monoclinic Ti3N2O (C2/m, no. 12), in the Ti3C2O lattice by r²SCAN+D3(BJ)-ATM -> electronic DOS in a window of about ±0.4 eV centered on the Fermi energy 0.451 states/eV per atom
orthorhombic Nb6Cr5Ni (Immm, no. 71), [001] axis strained uniaxially by -1.2% by DFT (PBEsol) -> electronic DOS in a window of about ±0.4 eV centered on the Fermi energy 0.942 states/eV per atom, total energy per atom referenced to zero strain 0.870 meV atom⁻¹, uniaxial stress (+ tensile, − compressive) -1.833 GPa
rhombohedral Mo3AsP2 (R32, no. 155), R32 ordering, 58% unlike pairs by DFT (PBEsol) -> electronic DOS in a window of about ±0.4 eV centered on the Fermi energy 0.423 states/eV per atom, energy difference ΔE with respect to the R32 arrangement having 67% dissimilar-atom pairs -13.54 meV atom⁻¹
cubic TiFeIrZn (F-43m, no. 216), collinear uudd ordering by DFT (PBEsol) -> electronic DOS in a window of about ±0.4 eV centered on the Fermi energy 1.111 states/eV per atom, largest local spin magnetic moment μ_spin 0.508 μ_B, energy referenced to the calculation started from parallel spins 44.72 meV per Fe atom
Ag10Te4SeS (C2), at 3 GPa by r2SCAN meta-GGA -> electronic DOS in a window of about ±0.4 eV centered on the Fermi energy 0.349 states/eV per atom
Au6InSn (Cmmm) by DFT (PBEsol) -> electronic DOS in a window of about ±0.4 eV centered on the Fermi energy 0.339 states/eV per atom, energy per atom referenced to the I4/mmm atomic arrangement 1.711 meV atom⁻¹
orthorhombic LiMgCu12Al2 (Imm2, no. 44), under biaxial strain of +0.8% in the (010) plane by r2SCAN meta-GGA -> electronic DOS in a window of about ±0.4 eV centered on the Fermi energy 0.256 states/eV per atom, total energy per atom referenced to zero strain 1.265 meV atom⁻¹, average of the two in-plane principal stresses (tension taken as positive) 2.162 GPa
rhombohedral GaNi3 (R-3m, no. 166) by r2SCAN meta-GGA -> electronic DOS in a window of about ±0.4 eV centered on the Fermi energy 0.733 states/eV per atom, spin polarization near EF -43.01 %, largest local spin magnetic moment μ_spin 0.309 μ_B